A (11-20) slab of trigonal BaZrPd2Sb2 (space group P-3m1, No. 164) (9.1 Å thin film) was studied in DFT-HSE06, where its EA equals 3.44 eV.
A 2D form of monoclinic Hf2PtS3Se3 (space group Cm, No. 8) (1-layer) was studied in HISS, where its EA equals 4.52 eV.
A (010) slab of monoclinic ruthenium tetraphosphide (7.0 Å thin film) was studied in DFT-r2SCAN, where its EA equals 5.09 eV.
The (001) surface of YAgSnTe3 (space group P21/m) (9.4 Å film) was studied in DFT-PBEsol, where its EA equals 3.99 eV.
Fe at the Ga position (next to 1 In, 1 S and 2 Se) in a sheet of InGa3Se3S (substituted fraction x = 1/12) was studied in HISS, where its EA equals 5.04 eV.
Within DFT-HSE06, a (010) slab of monoclinic Ca2AlGeAs (space group P21/m, No. 11) (12.7 Å thin film) is found to have an EA of 2.99 eV.
Within HISS, a neutral Hf vacancy in a sheet of Hf2SnS6 (36-atom cell) is found to have an EA of 5.42 eV.
A (001) slab of α-cristobalite silicon dioxide (7.0 Å thin film) was studied in DFT-HSE06, where its EA equals 3.90 eV. Measurements on SiO2 (amorphous) find an electron affinity of 0.9 eV (298 K).
Within DFT-PBEsol, a sheet of P is found to have an EA of 4.25 eV.
Within HSE06+D3, a 2D form of orthorhombic Ga4Se3S (space group Pmc21, No. 26) (1-layer) (remark: doubtful) is found to have an EA of 3.51 eV.
Within r²SCAN+D4, a 2D form of monoclinic CuTeSeCl (space group P21/c, No. 14) (3-layer slab) is found to have an EA of 4.42 eV.
A (010) slab of orthorhombic gallium niobate (space group Pnc2, No. 30) (7.0 Å thin film) was studied in DFT-r2SCAN, where its EA equals 5.69 eV.
The (100) surface of CsAsF4 (space group C2) (11.4 Å film) was studied in HSEsol+SOC, where its EA equals 1.53 eV.
A (010) slab of orthorhombic Ca2SnSe4 (space group Pbam, No. 55) (5.8 Å thin film) was studied in TASK, where its EA equals 3.62 eV.
Within DFT-PBEsol, a (010) slab of monoclinic Li2NbO3 (space group C2/m, No. 12) (8.8 Å thin film) is found to have an EA of 3.05 eV.
A (110) slab of orthorhombic gallium vanadate (space group Cmcm, No. 63) (4.6 Å thin film) was studied in HSE03, where its EA equals 5.59 eV.
A (010) slab of anticotunnite lithia (9.3 Å thin film) was studied in DFT-PBEsol, where its EA equals 1.19 eV.
A (101) slab of tetragonal ScCuOS (space group P4/nmm, No. 129) (16.5 Å thin film) was studied in DFT-PBEsol, where its EA equals 3.13 eV.
Within DFT-HSE06, a (010) slab of monoclinic SrCuBiS3 (space group P21/m, No. 11) (7.9 Å thin film) is found to have an EA of 2.91 eV.
The (11-20) surface of Lu2Te3 (space group R-3) (3.7 Å film) was studied in optB88-vdW, where its EA equals 4.18 eV.
A (100) slab of β-strontium hafnium sulfide (14.1 Å thin film) was studied in DFT-PBEsol, where its EA equals 4.44 eV.
A (110) slab of monoclinic aluminium niobate (10.7 Å thin film) was studied in mTASK, where its EA equals 2.47 eV.
A (100) slab of tetragonal RbAuS2 (space group P4/mbm, No. 127) (15.3 Å thin film) was studied in HSE12s, where its EA equals 4.21 eV.
Within optB88-vdW, a 2D form of zirconium nitride chloride is found to have an EA of 4.77 eV.